DFT results

HSE06 predicts that BaPtAl₂ (space group R3̄m) has a density of states N(E) averaged over approximately EF ± 0.2 eV of 0.628 states/eV per atom and a ⟨vF⟩ of 5.009 10⁵ m/s.
r2SCAN+SOC predicts that La3GeTe2 (space group P-3m1) has a density of states N(E) averaged over approximately EF ± 0.2 eV of 0.401 states/eV per atom.
LDA gives BaSrCu₂P₂ (space group P3̄m1) a density of states N(E) averaged over approximately EF ± 0.2 eV of 0.191 states/eV per atom.
HISS gives MoVB₄ (space group Immm) a density of states N(E) averaged over approximately EF ± 0.2 eV of 0.240 states/eV per atom.
r2SCAN+D3(BJ)-ATM predicts that SrMgPdSi2 (space group I-4m2) has a density of states N(E) averaged over approximately EF ± 0.2 eV of 0.296 states/eV per atom.
PBEsol gives Sn₃Si₇ (space group R3m) (keeping the Ge₃Si₇ lattice) a density of states N(E) averaged over approximately EF ± 0.2 eV of 0.108 states/eV per atom.
optB86b-vdW gives Ni₅GaAs (space group P4/mmm) a density of states N(E) averaged over approximately EF ± 0.2 eV of 0.234 states/eV per atom.
v2-sregTM gives ZrMoSeTe₃ (space group P3m1) a density of states N(E) averaged over approximately EF ± 0.2 eV of 0.279 states/eV per atom.
PBEsol predicts that Sr₂Au (space group Pnnm) (+2.4% isotropic strain within the (010) plane) has a density of states N(E) averaged over approximately EF ± 0.2 eV of 0.587 states/eV per atom, a strain energy Es of 3.988 meV atom⁻¹ and a mean in-plane normal stress in the tension-positive convention of 0.589 GPa.
PBEsol gives Sc₄Co (space group I4/m) (+1% isotropic strain within the (100) plane) a density of states N(E) averaged over approximately EF ± 0.2 eV of 1.216 states/eV per atom, a strain energy Es of 1.019 meV atom⁻¹ and a mean in-plane normal stress in the tension-positive convention of 0.810 GPa.
LDA predicts that HfZrAg (space group I4mm) has a density of states N(E) averaged over approximately EF ± 0.2 eV of 0.544 states/eV per atom and a ⟨vF⟩ of 4.468 10⁵ m/s.
HSE06 gives MnAu₂Ga (space group Fm3̄m) (under uniaxial strain of +1.2% in the [110] direction) a density of states N(E) averaged over approximately EF ± 0.2 eV of 0.275 states/eV per atom, a spin polarization near the Fermi level of -15.89 % and a highest spin moment of any atom of 4.498 μB.
PBEsol predicts that Zr2GaSb3 (space group P-4m2) has a density of states N(E) averaged over approximately EF ± 0.2 eV of 0.361 states/eV per atom, a G_VRH of 71.09 GPa, a Hill-averaged Young's modulus of 172.9 GPa, an elastic tensor component C11 of 178.6 GPa, an elastic tensor component C12 of 65.77 GPa and an elastic tensor component C13 of 56.91 GPa.
OFR2 gives HfTiMnAu (space group P4mm) (on the lattice of HfTiMnNi) a density of states N(E) averaged over approximately EF ± 0.2 eV of 0.729 states/eV per atom and a ⟨vF⟩ of 3.621 10⁵ m/s.
mBEEF predicts that Ti3Ir2Pt (space group P4/mmm) (+2.4% biaxial strain in the (001) plane, other dimensions held) has a density of states N(E) averaged over approximately EF ± 0.2 eV of 0.983 states/eV per atom, a strain energy Es of 25.32 meV atom⁻¹ and a mean in-plane normal stress in the tension-positive convention of 11.60 GPa.
r2SCAN predicts that PtNiSi2 (space group Pmc21) (on the lattice of CoNiSi2) has a density of states N(E) averaged over approximately EF ± 0.2 eV of 0.219 states/eV per atom.